First-principles data

With r2SCAN meta-GGA, we obtain for an O vacancy (charge +1; the missing O was bonded to 2 In and 2 Zn; nearest metals Zn at 1.8 Å, In at 2.0 Å, Zn at 2.1 Å, In at 2.4 Å and Ga at 3.4 Å) in amorphous InGaZnO$_{4}$ cooled from the melt at 270 K/ps (remark: not checked against measurements; a learned potential made the glass; it may ionize in a larger cell; this form is never the stable one in HSE06) a standard deviation of the whole ESR pattern from In, Ga and H hyperfine splittings of 235.9 mT, a standard deviation of the whole ESR pattern from In, Ga and H hyperfine splittings (without the nucleus that adds most) of 39.8 mT and a participation ratio of the spin (as a share of a cell of about 170 atoms) of 0.092.

Calculations on an O vacancy (charge +1; the missing O was bonded to 2 Ga; nearest metals Ga at 1.9 Å, Ga at 2.4 Å, Zn at 2.7 Å, Ga at 2.9 Å and Zn at 3.0 Å) in amorphous phase of In-Ga-Zn-O with 1:4:1 cation stoichiometry with HSE06 on r2SCAN geometries (remark: not checked against measurements; a learned potential made the glass; this form is never the stable one in HSE06) yield a standard deviation of the whole ESR pattern from In, Ga and H hyperfine splittings of 100.3 mT, a standard deviation of the whole ESR pattern from In, Ga and H hyperfine splittings (without the nucleus that adds most) of 15.6 mT and a participation ratio of the spin (as a share of a cell of about 170 atoms) of 0.028.

Calculations on an O vacancy (charge +1; the missing O was bonded to 1 Ga and 2 Zn; nearest metals Ga at 1.5 Å, Zn at 2.1 Å, Zn at 2.2 Å, Ga at 2.9 Å and Ga at 3.2 Å) in amorphous Ga-Zn oxide (Ga:Zn = 1:1) with LAK on r2SCAN geometries (remark: not checked against measurements; a learned potential made the glass; this form is never the stable one in HSE06) yield a standard deviation of the whole ESR pattern from In, Ga and H hyperfine splittings of 45.0 mT, a standard deviation of the whole ESR pattern from In, Ga and H hyperfine splittings (without the nucleus that adds most) of 1.1 mT and a participation ratio of the spin (as a share of a cell of about 160 atoms) of 0.046.

Calculations on an O vacancy (charge +1) in amorphous phase of In-Ga-Zn-O with 2:3:1 cation stoichiometry with HSE06 on r2SCAN geometries (remark: not checked against measurements; a learned potential made the glass; such forms are almost never the stable ones; some sites may ionize in a larger cell; some sites aren't minima in HSE06) yield a standard deviation of the whole ESR pattern from In, Ga and H hyperfine splittings (mean over 26 sites) of 239.8 mT, a standard deviation of the whole ESR pattern from In, Ga and H hyperfine splittings (lowest of 26 sites) of 9.3 mT, a standard deviation of the whole ESR pattern from In, Ga and H hyperfine splittings (highest of 26 sites) of 720.9 mT and a scatter (1σ) of the standard deviation of the whole ESR pattern from In, Ga and H hyperfine splittings (over 26 sites) of 218.4 mT.